Calculated properties

formula & case & method & remark & result \\
\hline
transition state of the gas-phase protolysis NbH3Cp2 + HCl → NbH2Cp2Cl + H2 & singlet-state reaction & ωB97X-D3(BJ) & - & Nb···H separation in the bond undergoing cleavage 2.51 angstrom; Nb-H Mayer bond order (breaking bond) 0.17; H···Cl separation in the bond undergoing cleavage 2.30 angstrom; H-Cl Mayer bond order (breaking bond) 0.05; Nb···Cl separation in the nascent bond 3.08 angstrom; forming-bond Nb-Cl Mayer BO 0.45 \\
Zn2SnO4 (P4122) with W on 6.25% of the Zn sites (1.5×10²¹ cm⁻³) & periodic array of neutral dopants, site beside 6 O, at the undoped r2SCAN lattice, site symmetry 2, no spin-orbit coupling & TASK on r2SCAN geometries & the same calculation in HSE06 missed its lab check & m*_opt ∥ c (undoped host, rigid bands, same n) 0.482 m_e; optical effective mass perpendicular to the c axis (undoped host, rigid bands, same electron concentration) 0.489 m_e \\
intermediate for W-O bond breaking in WO3 wet etching by aqueous F⁻ (cluster model WO2(OH)-OWO2OH) & 3 further explicit waters, etchant at 1 mol/L, a path on which the metal first binds the new group; at this point: with the bond whole and a new group other than water on the metal & ωB97M-V/SMD//B3LYP-D4 & - & W-O Wiberg bond order (bond to the leaving group) 0.73; IAO charge on the central W atom 2.10 e; partial charge on the leaving oxygen from intrinsic atomic orbital analysis -0.84 e; Wiberg bond index of the newly formed W–F bond 0.58 \\
an O vacancy with added Cl near the interface of orthorhombic Hf0.5Zr0.5O2(100) on amorphous Al2O3 & 0.7 Å into the amorphous Al2O3 from interface 1 & r2SCAN meta-GGA & one site in one model; not checked against measurements & E_bind of Cl (isolated-atom reference, positive = stable against loss of the atom), same charge +1 with and without the atom 3.07 eV; binding energy (positive if bound) relative to a free Cl atom (Fermi level at the CBM of orthorhombic Hf0.5Zr0.5O2) 2.66 eV \\
single S adatom on uncoated RuAl(110) & - & RPBE & not checked against measurements & adsorption energy relative to the free atom (negative = bound) -4.778 eV \\
HF2⁻-induced splitting of the Hf–O bond in a water-solvated hafnium silicate cluster (HfF3-OSi(OH)3) & 3 extra explicit H2O, [etchant] = 1 M, incoming ligand coordinates to the metal first & LC-ωPBE-D3(BJ)/SMD//B3LYP-D4 & this method missed its lab check; includes the metal's uptake of water; the metal may hold too few waters; forms with a further bridge, which can be much lower, were left out & free energy of the Hf–F bond-forming/H-transfer transition state TS2 at 25 °C relative to the reactants at infinite separation -65.4 kJ mol⁻¹; Gibbs free energy of the second intermediate (bond intact, new non-water ligand on the metal) relative to the separated reactants at 25 °C -116.7 kJ mol⁻¹; G_rel of intermediate 3 (bond intact, new non-H2O ligand on metal, zero at separated reactants, 25 °C) -124.3 kJ mol⁻¹ \\
fluorinated monoclinic HfO2(001) surface with 7.6 bridging F atoms per nm² & surface Hf atom (bonded to 4 O and 2 F, and to N of the adsorbate; 0.9 Å below the adsorbate-free surface's top heavy atom) beside intact adsorbed SiMe2(NMe2)2, surface coverage 0.95 nm⁻² & r2SCAN+rVV10 & one of several forms of this termination; the surface is metastable, as it has a lower form & Hf-O bond length (min) 1.93 angstrom; maximum bond distance r_max(Hf–O) 2.33 angstrom; Hf-F bond length (min) 2.09 angstrom; maximum bond distance r_max(Hf–F) 2.15 angstrom; Hf–N(ads) bond length 2.50 angstrom \\
amorphous In-Ga-Zn oxide (In:Ga:Zn = 5:1:3) & In atom (with a share of the trapped electrons; neighbours O at 2.14, 2.17, 2.23 and 2.30 Å; nearest metal In at 2.92 Å; 1.81 Å from the defect) at an O vacancy holding one H (charge -1; as H on metal; the missing O was bonded to 4 In; nearest metals In at 1.8 Å, In at 1.9 Å, In at 2.1 Å, In at 2.8 Å and Ga at 3.7 Å) & HSE06 on r2SCAN geometries & such values missed their lab check, which had only other elements; a learned potential made the glass; it may ionize in a larger cell; metals trap two of the electrons, and in HSE06 such forms are almost never as stable as charge +1 & ¹¹⁵In quadrupolar coupling constant C_Q 222 MHz; asymmetry parameter η of the electric field gradient tensor 0.48 \\